Calculated properties

a-InGaZnO (In:Ga:Zn = 2:1:2), O atom (bonded to 3 In and 1 Ga; 2.96 Å from the defect) at an O vacancy (charge 0; the missing O was bonded to 2 In and 1 Ga; nearest metals In at 1.5 Å, In at 2.0 Å, Ga at 2.1 Å, Ga at 3.2 Å and Zn at 3.4 Å) by LAK on r2SCAN geometries (remark: such values missed their lab check; a learned potential made the glass) => C_Q(¹⁷O) 2.43 MHz
Si-H bond oxidation by ClO⁻ in water (Si cluster model Si(SiH3)(OH)2-H), 3 more waters included explicitly, 1 mol dm⁻³ etchant, oxidation proceeds stepwise by ωB97M-V/C-PCM//B3LYP-D4 (remark: this method missed its lab check; the change with temperature is unreliable; only the oxidant's O transfer was searched, and its Cl transfer may be much faster) => log10 of the per-bond transition state theory rate in s⁻¹ at 80 °C in 1 M etchant 2.1
thermal ALD of Ir on Ir(111) from Ir(hfac)(CO)2, then H2O, doses: 10 Pa for 2 s then 100 Pa for 10 s, with 5 s purges, hfac: hexafluoroacetylacetonate by a mean-field microkinetic model on optB88-vdW//rev-vdW-DF2 (worse than guessing on published processes) (remark: this model missed its lab check; the model has no sink for the precursor's carbon, so any that stays limits growth) => lower bound of the atomic layer deposition temperature window, scanned over 50–400 °C 300 °C
α-Al2O3 in #167, nearest-neighbor Mg_Al–C_Al pair, charge +3, spin 3/2, about C1 symmetry, nucleus: O with 4 Al at 1.88 to 2.07 Å, 4.59 Å from the atom with the most spin by PBEsol on HSE06 geometries (remark: the ground state is unsure) => isotropic hyperfine parameter a for ¹⁷O -7.14 MHz, anisotropic part b of the ¹⁷O hyperfine interaction (A∥ = a_iso + 2b) -13.5 MHz, ¹⁷O quadrupole coupling constant -2.44 MHz, atomic spin population (Voronoi partitioning) 0.251 electrons
a-InGaZnO (In:Ga:Zn = 2:3:1), O atom (bonded to 1 In and 3 Ga; to 1 In and 2 Ga without the defect; 3.00 Å from the defect) at an O vacancy (charge 0; the missing O was bonded to 2 In and 2 Ga; nearest metals In at 1.9 Å, Ga at 1.9 Å, Ga at 2.4 Å, In at 2.4 Å and In at 3.6 Å) by HSE06 on r2SCAN geometries (remark: such values missed their lab check; a learned potential made the glass) => C_Q(¹⁷O) 4.56 MHz
4H-SiC(000-1) with each top C singly capped by H, 9.2 H per nm² of which are replaced by Br, reaction H(surface) + HBr(g) → Br(surface) + H2(g), in-plane supercell area: 0.98 nm2 by rev-vdW-DF2//r2SCAN+rVV10 (remark: r2SCAN+rVV10 missed its lab check on metals; a rebuilt layer, which a real surface needn't reach; on the hexagonally stacked one of this polytype's two terraces) => coverage-averaged reaction energy, 0 → this coverage 1.15 eV, average reaction energy from 6.1 per nm² to this coverage 2.03 eV
INT2 of the aqueous Si–N bond cleavage in the Si(NH2)2F–N(SiH3)2 silicon nitride model cluster by H3PO4 with H3O⁺, 3 further explicit waters, etchant at 1 mol/L, its parts already together, associative path; at this point: adduct by B3LYP-D4/C-PCM => internuclear distance of the scissile Si–N bond to the leaving group 1.718 Å, internuclear separation R(Si–O) of the new bond 1.668 Å, angle θ between the newly formed bond and the bond to the leaving group (LG) 111 °
CuAl2 in #140, randomly distributed substitutional Ti on Al sites, defect-to-lattice-site ratio 2.9:100, corresponding to 4% of the aluminum positions by DFT-PBEsol => D_calc 4.57 g/cm³, volume dilatation referred to a perfect lattice of as many sites (uncertain by no less than 0.5 percentage points) -0.3 %
one Zr atom on suspended single-layer 1T-TiS2 with a closest-spaced pair of V_S, one per face by r2SCAN+rVV10 (remark: not checked against measurements; the empty opening is metastable; at its deepest site the atom has taken the place of one Ti, which it pushed off; a lower state that displaces an atom of the sheet isn't counted) => E_b for penetration through the sheet, from the most stable site 1.58 eV
reaction Ru(CH3)Cp(CO)2* + O* → Ru(CH2)Cp(CO)2* + OH* on Ru(0001) precovered with 10.1 O per nm², periodic surface cell of 1.59 square nanometres by rev-vdW-DF2 (remark: this method missed its lab check on clean surfaces' barriers; the barrier may be too high, as the path starts above the reactants' lowest state) => E_a relative to separately adsorbed reactants 1.83 eV
OH/H-terminated AlN(10-10) (one OH on each top-layer Al, one H on each top-layer N), Ga atom (bonded to 3 C, and to O of the surface) of intact adsorbed GaMe3, at a coverage of 1.08/nm² by PBEsol ΔSCF on r2SCAN+rVV10 geometries (remark: not checked against measurements; the surface is metastable, as it has a lower form) => ΔBE(Ga 2p3/2) relative to Ga bonded to 3 C in GaMe3(g) -2.21 eV
Ce-doped β-Ga2O3 (C2/m, 1.67% of Ga sites substituted, 6.3×10²⁰ cm⁻³), neutral dopants periodically arranged on sites with 6-fold oxygen coordination, undoped lattice constants from r2SCAN, SOC omitted by LAK on r2SCAN geometries (remark: the same calculation in HSE06 missed its lab check; dopant states pin the Fermi level, so the carrier count is an estimate) => Fermi level position with respect to the valence band edge (E_F − E_v) 3.669 eV, increase in the optical gap ΔE_g,opt 0.426 eV
beta-Si3N4, nearest-neighbor H_i–Ti_Si pair, total magnetic moment 1 μB for q = -2 and 0 μB for q = -3, metastable configuration at q = -2 by HISS (remark: a lower electronic state was found; the pair isn't bound at some charges; such values missed their lab check) => PL band width W(0 K) for hole capture by the -3 state 0.68 eV
amorphous In-Ga mixed oxide with a molar In-to-Ga ratio of 3:1, metal with a share of the trapped electrons at an O vacancy (charge 0) by HSE06 ΔSCF on r2SCAN geometries (remark: not checked against measurements; a learned potential made the glass; most sites may ionize in a larger cell; some sites aren't minima in HSE06; some sites include a lasting rearrangement of the glass) => In 3d XPS binding-energy shift from the element's average in the defect-free film (mean over the 14 sites 5-fold coordinated by O) -0.40 eV
bare TiN(100), C atom (bonded to 2 H and 2 F) of intact adsorbed CH2F2, coverage 0.86 per nm² by RPBE ΔSCF on r2SCAN+rVV10 geometries (remark: its lab check passed, but had no case like this; the hole is probably overscreened in this small cell) => BE(C 1s) relative to the Fermi edge with single-line experimental calibration 290.55 eV
IrO2 in #136, migration of the He interstitial, highest TS for [001] diffusion, He coordination: 4 O + 4 Ir by DFT-r2SCAN (remark: rough, from a coarse k-mesh) => trace of the relaxation volume tensor 2.3 Å^3
perovskite CaTiO3 with 1 Ce for Ti in 8 formula units, stress-free, space group P1, pseudocubic axes a ≤ b ≤ c, single domain at 0 K and fixed strain by DFT-PBEsol (remark: the same calculation in r2SCAN+rVV10 missed its lab check; the cell is polar, so this may be a frozen ferroelectric's response; r2SCAN+rVV10 overestimates undoped CaTiO3's permittivity) => static relative permittivity ε_r (lowest principal value) 57.5, middle eigenvalue of ε_static 66.1, highest principal value of the static permittivity tensor 71.7
bilayer of GaSe-type GaInTe2 (Te-Ga-In-Te from the bottom) midway between AbbA BaaB and AbbA CbbC stacking, stacking sequence read from the bottom up, capital letters denote anions by r2SCAN+rVV10 (remark: not checked against measurements) => energy relative to AbbA BaaB stacking 19.97 meV per unit cell, vdW gap d_vdW (atomic plane to atomic plane) 3.620 Å, electrostatic potential jump from the vacuum below to the vacuum above -233.6 mV
hydroxylated m-HfO2(-111) slab carrying 2.3 terminal OH and 2.3 bridging OH groups per square nanometre, reaction O-H* + Ge2H6 → O-GeH3* + GeH4 (first ligand exchange; GeH3 = germyl), computational cell spanning 1.31 nm^2 by r2SCAN+rVV10 => zero-point energy correction to the activation barrier from the adsorbed state -0.03 eV, zero-point correction to E_TS − E(separated reactants) 0.02 eV, ΔZPE of adsorption prior to reaction 0.04 eV, ZPE correction to the reaction energy from separated reactants to separated products -0.07 eV
monoclinic ZrO2 in P21/c, Cl on O's site next to a vacancy of O, charge +2, spin 1/2, on the O site with 3 Zr at a mean 2.09 Å and the O site with 3 Zr at a mean 2.09 Å, about C1 symmetry, nucleus: Zr with 6 O at 2.03 to 2.29 Å and 1 Cl at 2.55 Å, 6.07 Å from the atom with the most spin by r2SCAN on HSE06 geometries (remark: hardly checked against measurements for such a metal; the orbital term is left out, and may be large; the isotropic part lacks core polarization; in a test radical the isotropic part was over 25% off the all-electron value) => Zr-91 spin-dipolar hyperfine constant A_dip (A∥ = A_iso + 2A_dip) -1.63 MHz
amorphous InGaZnO4 with a low mass density of 5.53 g cm⁻³, O atom (of a hydroxyl; neighbours Zn at 2.05 Å (which has 4 O), In at 2.16 Å (6 O), In at 2.57 Å (6 O); H at 0.968 Å; 0.97 Å from the defect) at interstitial H (charge +1; as a hydroxyl; nearest metals Zn at 2.4 Å, In at 2.6 Å, In at 2.7 Å, Ga at 2.9 Å and In at 3.4 Å), broadened by 1 eV, energy scale aligned to the experimental peak of ZnO by LAK with a full core hole on r2SCAN geometries (remark: such values missed their lab check; a learned potential made the glass; includes a lasting rearrangement of the glass) => oxygen K-edge photoabsorption onset (defined by σ reaching 0.25 Mb) 532.99 eV, O K-edge XAS centroid (528–548 eV) 539.24 eV, energy of the 1st of 3 peaks in the oxygen K-edge X-ray absorption spectrum 535.4 eV, energy position of oxygen K-edge XANES peak 2 of 3 540.4 eV, photon energy at the 3rd of 3 O K-edge absorption maxima 542.6 eV
Cl-covered InP(110) at a coverage of 10.9 Cl atoms/nm², starting from the clean surface, in-plane supercell area: 1.47 nm2 by r2SCAN+rVV10 (remark: a rebuilt layer, which a real surface needn't reach; this method missed its lab check on level shifts) => ΔV_vac relative to the unmodified surface, referenced to the bulk-like potential in the slab interior 1.24 eV
Ru at the Rh(111)/3C-SiC(111) coincidence interface with Si-terminated SiC, one impurity atom per 0.75 nm², near-coincidence match of 4:3 surface cells, in-plane rotation 30°, misfit accommodated by straining SiC 0.7% and 0.7% by RPBE (remark: not checked against measurements; an idealized interface, with no sites tried inside the SiC) => minimum segregation energy over all sites, relative to a substitutional site in bulk Rh (negative if bound) 0.00 eV
clean (010) face of orthorhombic NiSi (Pnma, shortest axis b), C atom (bonded to 3 H and N; one of 4 alike) of intact adsorbed Zr(NEtMe)4, at a coverage of 0.44/nm² by RPBE ΔSCF on r2SCAN+rVV10 geometries (remark: not checked against measurements; the thin slab distorts; the surface is metastable, as it has a lower form; partly dissociated, with a bond stretched by over 18%) => core-level C 1s binding-energy shift (relative to C bonded to 3 H and N in gaseous Zr(NEtMe)4, a mean over 4 such atoms, after adding the adsorbate-free surface's work function) -0.86 eV